{"formula": "free-standing (0001) film of 5 cation layers cut from layered hexagonal (P63/mmc) AlN", "case": "indices based on a 3.3 × 3.3 × 4.1 Å unit cell, bare surfaces", "xc": "one-shot HSE06 on r2SCAN+rVV10 orbitals and geometries", "remark": "not checked against measurements", "surface energy γ (mean of both faces) [J m-2]": 0.89, "energy relative to bulk wurtzite (P63mc) [meV per cation]": 434.6, "energy of the crystal that it was cut from relative to the bulk wurtzite (P63mc) phase [meV per cation]": 227.3}
{"formula": "free-standing (011) slab of polar orthorhombic (Pca21) HfO2 with 8 cation layers", "case": "P along c, 1 Cl⁻ added to the P+ surface and 1 H⁺ to the P− surface per 37 Å²", "xc": "r2SCAN+rVV10", "remark": "not checked against measurements", "surface energy γ (mean of both faces, relative to the crystal and free HCl at 0 K) [J m-2]": 1.39, "relative energy ΔE taking the bulk m-phase (P21/c) and isolated HCl at 0 K as zero [meV per cation]": 446.4, "energy of the uncleaved crystal above the bulk monoclinic phase (space group P21/c) [meV per cation]": 44.8}
{"formula": "a free-standing (-101) film of 8 cation layers cut from monoclinic (P21/c) ZrO2", "case": "at +1.5% biaxial strain, bare", "xc": "r2SCAN+rVV10", "remark": "not checked against measurements", "surface energy γ (mean of both faces, relative to the equally strained crystal) [J m-2]": 1.57, "energy with respect to strain-free monoclinic bulk (P21/c) [meV per cation]": 464.3, "relative energy of the identically strained bulk counterpart (unstrained monoclinic P21/c bulk taken as zero) [meV per cation]": 17.3, "size of the vacuum-level shift from one face to the other [eV]": 0.00}
{"formula": "a free-standing (111) film of 5 cation layers cut from monoclinic (P21/c) Hf0.5Zr0.5O2", "case": "Hf and Zr in alternate planes, with 1 × (O replaced by 2 Cl) on each face per 49 Å² cell", "xc": "PBEsol on r2SCAN+rVV10 geometries", "remark": "not checked against measurements", "surface energy γ (mean of both faces, relative to the crystal and free HCl and H2O at 0 K) [J m-2]": 0.86, "excess energy over the bulk monoclinic (P21/c) polymorph and free HCl and H2O molecules at 0 K [meV per cation]": 264.4, "substitution energy per O replaced with 2 Cl, relative to the clean slab, with HCl as reactant and H2O as by-product (negative if exothermic) [eV]": -1.451, "size of the vacuum-level shift from one face to the other [eV]": 0.01}
{"formula": "a free-standing (01-12) film of 8 cation layers cut from α (corundum, R-3c) Al2O3", "case": "indexed on a 4.8 × 4.8 × 13.0 Å cell, bare", "xc": "r2SCAN on r2SCAN+rVV10 geometries", "remark": "not checked against measurements", "surface energy γ (mean of both faces) [J m-2]": 1.95, "energy relative to the bulk α (corundum, R-3c) phase [meV per cation]": 370.5, "size of the vacuum-level shift from one face to the other [eV]": 0.00}
{"formula": "freestanding (100)-oriented rutile TiO2 (P42/mnm) film 6 cation layers thick", "case": "biaxially strained by -2%, no adsorbates", "xc": "HSE06 on r2SCAN+rVV10 geometries", "remark": "not checked against measurements", "surface energy γ (mean of both faces, relative to the equally strained crystal) [J m-2]": 0.80, "size of the vacuum-level shift from one face to the other [eV]": 0.02}
{"formula": "hexagonal VSi2", "sg": "P6222", "case": "(10-10) surface, outer planes as cut: Si/V2/Si/Si2 at depths of 0.0/0.7/1.4/2.0 Å", "xc": "RPBE//rev-vdW-DF2", "remark": "not checked against measurements", "surface energy γ (at mid-range chemical potentials) [J m-2]": 2.39}
{"formula": "cubic CoSi2", "sg": "Fm-3m", "case": "(331) surface, outer planes as cut: Si/Si/Co/Si at depths of 0.0/0.6/0.9/1.2 Å", "xc": "optB88-vdW//rev-vdW-DF2", "remark": "not checked against measurements", "surface energy γ (at mid-range chemical potentials) [J m-2]": 1.91}
{"formula": "WSi2", "case": "(4 3 -3)-oriented surface, C11b structure, unreconstructed, vicinal to (110)", "xc": "LDA on rescaled PBEsol geometries", "remark": "not checked against measurements", "surface energy γ [J m-2]": 2.79}
{"formula": "unsupported ZnO(100) film (NaCl structure, Fm-3m, 4 cation layers)", "case": "clean surface", "xc": "HSE06 on r2SCAN+rVV10 geometries", "remark": "not checked against measurements", "surface energy γ (mean of both faces) [J m-2]": 0.65, "energy relative to bulk wurtzite (P63mc) [meV per cation]": 450.6, "energy of the crystal that it was cut from relative to the bulk wurtzite (P63mc) phase [meV per cation]": 265.5, "size of the vacuum-level shift from one face to the other [eV]": 0.00}
{"formula": "hexagonal WAl5", "sg": "P6322", "case": "(10-10) surface, outer planes as cut: Al3W/Al3W/Al4/AlW at depths of 0.0/1.4/2.8/4.2 Å", "xc": "r2SCAN+rVV10//rev-vdW-DF2", "remark": "not checked against measurements", "surface energy γ (at mid-range chemical potentials) [J m-2]": 2.32}
{"formula": "tetragonal Mo5Si3", "sg": "I4/mcm", "case": "(100) surface, outer planes as cut: Si2/Mo2/Mo2/Si2 at depths of 0.0/0.6/1.0/1.6 Å, axes: 9.7 × 9.7 × 4.9 Å", "xc": "RPBE//rev-vdW-DF2", "remark": "not checked against measurements", "surface energy γ (at mid-range chemical potentials) [J m-2]": 2.16}
{"formula": "MoSi2", "case": "(530) surface, C11b structure, unreconstructed, vicinal to (110)", "xc": "r2SCAN+rVV10 on rescaled PBEsol geometries", "remark": "not checked against measurements", "surface energy γ [J m-2]": 2.78}
{"formula": "cubic RuAl", "sg": "Pm-3m", "case": "(4 4 -1)-oriented surface, unreconstructed, vicinal to (110), second most stable step-edge termination (PBEsol, mid-range chemical potentials), lowest-coordinated atom 7-fold Ru, deficit of 0.5 Al atoms per period relative to bulk plus terraces", "xc": "r2SCAN+rVV10 on rescaled PBEsol geometries", "remark": "not checked against measurements; run without spin, though a magnetic state lies lower", "surface energy γ (chemical potentials midway between the pure elements' limits) [J m-2]": 3.19}
{"formula": "tetragonal Pt2Si", "sg": "I4/mmm", "case": "(213) surface, outer planes as cut: Si/Pt/Pt/Si at depths of 0.0/0.3/1.0/1.3 Å, axes: 4.0 × 4.0 × 6.0 Å", "xc": "r2SCAN+rVV10//rev-vdW-DF2", "remark": "not checked against measurements", "surface energy γ (at mid-range chemical potentials) [J m-2]": 2.02}
{"formula": "C2/m β-Ga2O3 as a free-standing (-201) film of 6 cation layers", "case": "indexed using lattice parameters 12.2, 3.0 and 5.8 Å, 2×1 simulation cell, 2 HCl per 45 Å² added to each of the two surfaces", "xc": "LDA on r2SCAN+rVV10 geometries", "remark": "not checked against measurements", "surface energy γ (mean of both faces, relative to the crystal and free HCl at 0 K) [J m-2]": -0.31, "energy relative to the bulk β (C2/m) phase and free HCl at 0 K [meV per cation]": -73.2, "adsorption energy per HCl relative to the bare film (negative if favorable) [eV]": -1.944}
{"formula": "cubic TiN", "sg": "Fm-3m", "case": "(335) surface, unreconstructed, vicinal to N-terminated (111), most stable step-edge termination (PBEsol, mid-range chemical potentials), lowest-coordinated atom 3-fold N, deficit of 0.33 N atoms per period relative to bulk plus terraces", "xc": "GGA-PBEsol", "remark": "not checked against measurements", "surface energy γ (chemical potentials midway between the pure elements' limits) [J m-2]": 3.23}
{"formula": "hexagonal Co", "sg": "P63/mmc", "case": "(01-18) surface, unreconstructed (0001) vicinal", "expt.": "Co (phase not stated): mean surface energy 2.282 J/m² (high temperature, printed temperature unit doubtful)", "xc": "LDA on rescaled PBEsol geometries", "remark": "not checked against measurements", "surface energy γ [J m-2]": 3.08}
{"formula": "W", "sg": "Im-3m", "case": "(9 9 -2) surface, unreconstructed, vicinal to (110)", "xc": "GGA-PBEsol", "remark": "not checked against measurements", "surface energy γ [J m-2]": 3.80}
{"formula": "freestanding (101)-oriented rutile SnO2 (P42/mnm) film 6 cation layers thick", "case": "1 O removed per 27 Å² of each surface, with 2 Cl added in place of each", "xc": "PBEsol on r2SCAN+rVV10 geometries", "remark": "not checked against measurements", "surface energy γ (mean of both faces, relative to the crystal and free HCl and H2O at 0 K) [J m-2]": 0.72, "energy relative to the bulk rutile (P42/mnm) phase and free HCl and H2O at 0 K [meV per cation]": 203.4, "substitution energy per O replaced with 2 Cl, relative to the clean slab, with HCl as reactant and H2O as by-product (negative if exothermic) [eV]": -1.421, "size of the vacuum-level shift from one face to the other [eV]": 0.01}
{"formula": "TiSi", "sg": "Pnma", "case": "(111) surface, outer planes as cut: Si/Ti/Ti/Si at depths of 0.0/0.3/0.5/0.8 Å, axes: 6.5 × 3.6 × 5.0 Å", "xc": "optB88-vdW//rev-vdW-DF2", "remark": "not checked against measurements", "surface energy γ [J m-2]": 2.33}
{"formula": "hexagonal TaSi2", "sg": "P6422", "case": "(10-10) surface, outer planes as cut: Si2/Si/Ta2/Si at depths of 0.0/0.7/1.4/2.2 Å", "xc": "r2SCAN+rVV10//rev-vdW-DF2", "remark": "not checked against measurements", "surface energy γ (at mid-range chemical potentials) [J m-2]": 2.37}
{"formula": "cubic CoSi", "sg": "P213", "case": "(110) surface, outer planes as cut: Co/Co/CoSi/Si at depths of 0.0/0.2/0.9/1.5 Å", "xc": "optB88-vdW//rev-vdW-DF2", "remark": "not checked against measurements", "surface energy γ (at mid-range chemical potentials) [J m-2]": 3.02}
{"formula": "freestanding (001)-oriented rutile GeO2 (P42/mnm) film 10 cation layers thick", "case": "clean surface", "xc": "r2SCAN+rVV10", "remark": "not checked against measurements", "surface energy γ (mean of both faces) [J m-2]": 2.56, "relative energy with respect to the bulk rutile phase (P42/mnm) [meV per cation]": 620.5, "size of the vacuum-level shift from one face to the other [eV]": 0.01}